DFT results

Formula  System  Method  Remark  Valence band maximum below the vacuum level [eV]
molybdenum trioxide  free-standing 2D crystal, both in-plane lattice constants changed by -0.8%  TPSS  -  8.5
In2Ga2Se3Te  free-standing 2D crystal, both in-plane lattice constants changed by +1.5%  DFT-PBEsol  doubtful  5.4
GaSe  sheet  rSCAN  -  6.1
CrSBr  sheet, -1.2% uniaxial strain in its plane, at right angles to a shortest lattice vector  DFT-PBE  -  5.8
PbO  sheet  DFT-PBE  -  4.6
GeSb2SeTe3  free-standing 2D crystal, uniaxial ε = +1% along the shortest lattice translation  DFT (LDA)  doubtful  5.2
titanium dibromide  free-standing 2D crystal  DFT-PBEsol  -  4.3
HfSn2SSe5  free-standing 2D crystal, both in-plane lattice constants changed by +0.75%  DFT (LDA)  -  6.0
SnO  sheet, +4% uniaxial strain along a shortest lattice vector, other dimensions held  DFT-PBEsol  -  5.4
LaOBiS2  free-standing 2D crystal  r2SCAN+rVV10  -  5.4
boron arsenide  free-standing 2D crystal  DFT-PBEsol  -  5.0
aluminum nitride  free-standing 2D crystal  DFT-PBE  -  5.3
SnS2  sheet  DFT-PBEsol  -  6.8
Bi2Al2As3Cl3  free-standing 2D crystal  optB88-vdW  doubtful  5.6
CdSn3O4  free-standing 2D crystal, uniaxial strain ε_yy = -1%, y in-plane and ⊥ shortest lattice vector  HSE06@PBE  doubtful  5.1
SnGeSeTe  free-standing 2D crystal, uniaxially strained by +1.6% along a shortest lattice vector, transverse dimensions unchanged  DFT (LDA)  doubtful  4.3
WSeTe  sheet  DFT (LDA)  -  5.0
PbZnTe2  free-standing 2D crystal, both in-plane lattice constants changed by -0.5%  revPBE+D3(BJ)  doubtful  5.2
In6TeS2Se3  free-standing 2D crystal  DFT (LDA)  -  6.0
BiSbTe3  free-standing 2D crystal  DFT (LDA)  -  5.3
GeS  sheet, +1.2% biaxial strain in its plane  DFT-PBE  -  5.2
ordered GeS0.5Se0.5  free-standing 2D crystal, both in-plane lattice constants changed by +1%  DFT-PBEsol  -  4.5
ZrSnS4  free-standing 2D crystal  DFT-PBE  -  6.5
ordered Zn0.75Cd0.25Br2  free-standing 2D crystal  DFT-PBEsol  -  7.0